First-principles data

* BaAlBO3F2 (P63/m), at 4 GPa: r2SCAN effective mass of electrons 0.46 m_e
* tetragonal CuGa$_{2}$PS$_{2}$ (I$\bar{4}$m2, No. 119): LDA elastic-constant Debye temperature T$_{D}$ 396.4 K
* tetragonal Cs$_{2}$InF$_{5}$ (P4/mmm, No. 123): r2SCAN effective mass of electrons 0.61 m_e
* NaLiSc2S4 (P3m1), at 4 GPa: evGW0@r2SCAN theoretical band-gap energy 3.3 eV